First-principles data

gas-phase reaction Ti(NH2)2(NMe2)2 → Ti(NH2)(NMe2)2 + NH2
functional: PBE0-D3(BJ)
remark: not checked against measurements
enthalpy of bond dissociation at 298 K: 356.3 kJ mol⁻¹
ΔS(298 K, 1 bar) for the reaction: 165 J/(mol K)

the gas-phase reaction PH2(vinyl) → PH2 + vinyl
functional: r²SCAN-D4//PBE0-D3(BJ)
remark: not checked against measurements
enthalpy of bond dissociation at 298 K: 312.5 kJ mol⁻¹

gas-phase reaction MgClBr → MgCl + Br
functional: ωB97M(2)//PBE0-D3(BJ)
remark: not checked against measurements
enthalpy of bond dissociation at 298 K: 389.1 kJ mol⁻¹

the gas-phase reaction Ge(dmae)2 → Ge(dmae) + dmae, dmae: 2-dimethylaminoethoxo
functional: r²SCAN-D4//PBE0-D3(BJ)
remark: not checked against measurements
enthalpy of bond dissociation at 298 K: 358.7 kJ mol⁻¹